DFT results

- SiO2 (silicon(IV) oxide) (I-43m), (100) face, top layer a half-occupied layer of O, then O, from the bulk band edges: DFT-HSE06 E_vac − E_VBM 11.0 eV; vs measured: SiO2 (amorphous): ionisation energy = 9.4 eV
- K3(SeO4)F (I4/mcm), F vacancy: DD-RSH-CAM (remark: further charges may be stable) charge-state transition level (1+/0) referenced to the VBM 8.36 eV, charge-state transition level (1+/0) under the CBM 1.24 eV
- Ba3S4I2 (C2/c), (11-1) face, top layer I, then Ba, from the bulk band edges: DFT-HSE06 electron affinity 2.2 eV
- Bi2GeSe4 (R-3m), (0001) surface, ending in Se over Bi, from the bulk band edges: r2SCAN+rVV10 electron affinity 4.9 eV
- KYb(BH4)4 (C2/c), (010) face, top layer 2 H, then 2 H, a half-occupied layer of H, 2 B and 2 H, from the bulk band edges: DFT-r2SCAN electron affinity 7.5 eV
- alpha-Al2O3 (R-3c), Zn on Al's site next to a vacancy of Al: PBE0 (remark: Zn_Al–v_Al(+1) can rearrange into a lower defect; Zn_Al–v_Al can rearrange into a lower defect; the host may rearrange around v_Al(+1); v_Al can rearrange into a lower defect) complex binding energy for Zn_Al^{0} + V_Al^{1+} -> (Zn_Al-V_Al)^{1+} (positive means attraction) 0.44 eV
- alpha-BaCu2Se2, F-on-Se substitution (F_Se), direct coordinates 0.34 0.25 0.46, Wyckoff symbol 4c: r2SCAN with HSE06 band edges emission FWHM at 300 K for hole capture in charge state -1 0.32 eV
- h-boron nitride, Al-on-B substitution next to antisite B on the N sublattice (Al_B–B_N): DFT-HSE06 (remark: Al_B–B_N(+4) may not be converged; shallow levels aren't counted) upper limit of the stable charge-state range 4 e